DFT results

At the DFT (LDA) level, FeMn4Hf5 (P4/mmm) (remark: doubtful) shows an atomic volume of 15 Å3/atom.

At the rev-vdW-DF2 level, ScNbF8 (Amm2) shows an atomic volume of 12 Å3/atom.

According to DFT-PBEsol, Fe2GaC (P-6m2) has an atomic volume of 10 Å3/atom.

At the DFT-HSE06 level, InBi (indium monobismuthide) (P-6m2) (+1% uniaxial strain along [0001]) (remark: doubtful: it relaxed to a cell whose proportions differ from the given one's by over 8%) shows an average DOS within approximately ±0.2 eV of the Fermi level of 0.445 states/eV per atom, a mean magnitude of the group velocity on the Fermi surface of 12.04 10⁵ m/s, a strain energy of 1.066 meV/atom and a uniaxial normal stress (compression negative) of 0.900 GPa.

According to DFT-PBEsol, BAl2N2As (P3m1) has a computed energy gap of 0.4 eV.

According to BEEF-vdW, GaIn3AsSb3 (R3m) has an atomic volume of 34 Å3/atom.

According to DFT-HSE06, CaPbTe2 (P4/mmm) has a computed minimum vertical band gap of 1.401 eV, an isotropic shear modulus μ (Hill approximation) of 24.65 GPa, a VRH-averaged elastic modulus E of 61.61 GPa, a stiffness matrix element C11 of 74.74 GPa, a stiffness matrix element C12 of 39.41 GPa and a stiffness matrix element C13 of 10.64 GPa.

According to DFT-PBEsol, RbCuGaF6 (P312) has a spin polarisation near the Fermi level of -100 % and a maximum spin magnetic moment on a single atom of 0.743 μB.